Calculated properties

## CaO₂ (space group I4₁/acd, tetragonal)
r2SCAN results
formation energy: -2.10 eV/atom
measured: CaO2 (I4/mmm): formation enthalpy -661 kJ/mol (298 K)

## K₂Mg₂(CO₃)₃ (space group R32, rhombohedral)
r²SCAN+rVV10 results
formation energy: -2.12 eV/atom

## CuNi₄O₅ (space group C2/m, monoclinic)
r²SCAN+rVV10 results
formation energy: -1.12 eV/atom

## BC₃ (space group P6₃/mmc, hexagonal)
r²SCAN+rVV10 results
formation energy: 0.20 eV/atom

## TlCrO2 (space group P21/m)
r²SCAN+rVV10 results
formation energy: -1.83 eV/atom

## EuIn2O4 (space group Fd-3m)
r²SCAN+rVV10 results
formation energy: -2.27 eV/atom

## GdNiSi₂ (space group Cmcm, orthorhombic)
r²SCAN+rVV10 results
formation energy: -0.87 eV/atom

## BaAuIn (space group P6₃/mmc, hexagonal)
r2SCAN results
formation energy: -0.67 eV/atom

## LaOs₂Si₂ (space group I4/mmm, tetragonal)
r2SCAN results
formation energy: -0.76 eV/atom

## TlBr (space group Cmcm, orthorhombic)
r²SCAN+rVV10 results
formation energy: -0.94 eV/atom
measured: TlBr (Pm-3m): formation enthalpy -173.2 kJ/mol, or -0.8975 eV/atom (298.15 K)

## NaOsAsO₆ (space group P312, trigonal), no spin
r2SCAN results
formation energy: -1.30 eV/atom

## (C₄H₇N)₂(Br₂) (space group C2/m, monoclinic)
r²SCAN+D4 results
formation energy: -0.07 eV/atom

## Th₂SbN₂ (space group I4/mmm, tetragonal)
r²SCAN+rVV10 results
formation energy: -1.78 eV/atom

## LiMg₂AlTe₄ (space group Pmn2₁, orthorhombic)
HSEsol results
formation energy: -0.92 eV/atom

## Mn₂O(PO₄) (space group C2/c, monoclinic)
r²SCAN+rVV10 results
formation energy: -2.29 eV/atom

## Ti3NbCo2 (space group Fmm2)
PBE results
formation energy: -0.24 eV/atom

## LaMnO₄ (space group I4₁/a, tetragonal)
PBE results
formation energy: -2.39 eV/atom

## Na₂Fe₃F₈ (space group R3̄m, rhombohedral)
r²SCAN+U results
formation energy: -2.65 eV/atom

## LiHgVO₄ (space group P4̄2₁m, tetragonal)
r²SCAN+rVV10 results
formation energy: -1.95 eV/atom

## PuNi (space group Fd3̄m, cubic)
r2SCAN results
formation energy: -0.18 eV/atom

## TlLuMg₃S₅ (space group P2/m, monoclinic)
r²SCAN+rVV10 results
formation energy: -1.67 eV/atom

## MnWO₄ (space group I4₁md, tetragonal)
r2SCAN results
formation energy: -2.21 eV/atom
measured: MnWO4 (P2/c): formation enthalpy -1305.4 kJ/mol (298 K)

## KBiAs (space group C2/m)
r²SCAN+rVV10 results
formation energy: -0.35 eV/atom

## HfNiB (space group F-43m)
PBE results
formation energy: -0.33 eV/atom